Computed values

With r2SCAN meta-GGA, we obtain for a WNi4/β-Ga2O3(100) Schottky junction an interfacial energy per unit area (γ_int) of 2.47 J/m^2.

With r2SCAN+rVV10, we obtain for Fm-3m BaF2(111) on monolayer WSe2 (remark: this method missed its lab check) an out-of-plane ε_∞ of the film of 2.30.

Calculations on a Dy/ZnSe(001) Schottky junction with r2SCAN with HSE06 band edges (remark: this method failed a lab check: a barrier's change between two contacts on one III–V crystal; this method failed a lab check: a barrier's change between two nitrides or other such compounds on Si or Ge; 4f levels left out) yield a φ_Bn of 0.33 eV and a φ_Bp of 1.96 eV.

With r2SCAN+rVV10, we obtain for cubic GeTe(111) with a Co2B(110) overlayer a d_min (film–substrate) of 2.26 angstrom and an interface dipole of 0.31 eV.

With r2SCAN+rVV10 with HSE06 band edges, we obtain for Mg(0001) on top of CuGaTe2(103) (remark: this method failed a lab check: a barrier's change between two metals on one substrate) a φ_Bn of 0.77 eV and a φ_Bp of 0.43 eV.

With r2SCAN meta-GGA, we obtain for Tc3Ni/a-Al2O3 (remark: a learned potential made the glass) a work function Φ of the detached electrode of 4.294 eV and a W_sep (unrelaxed) of 2.160 J/m^2.

With r2SCAN meta-GGA, we obtain for a TiGe2/InAlP2(001) Schottky junction an interfacial energy per unit area (γ_int) of 0.73 J/m^2.

Calculations on GaN(10−10) covered by Y(0001) with r2SCAN+rVV10 with HSE06 band edges yield a φ_Bn of 0.55 eV.

With r2SCAN+rVV10 with HSE06 band edges, we obtain for an InGaSb2(100) [zincblende (110)]/InSb(110) junction (remark: not checked against measurements) a valence band offset (InGaSb2 relative to InSb) of 0.05 eV and a conduction band offset (InGaSb2 relative to InSb) of 0.08 eV.

With r2SCAN+rVV10 with HSE06 band edges, we obtain for Sb(0001) on GaN(10−10) (wurtzite structure) a φ_Bn of 1.29 eV.

Calculations on V3Rh on AlGaN2(10-10) with r2SCAN with HSE06 band edges (remark: this method failed its lab check) yield a φ_Bn of 1.53 eV and a φ_Bp of 2.65 eV.

Calculations on CdTe(110) with a LaH2(110) overlayer with r2SCAN+rVV10 (remark: this method failed a lab check: work of separation) yield an interface separation energy of 1.10 J/m^2.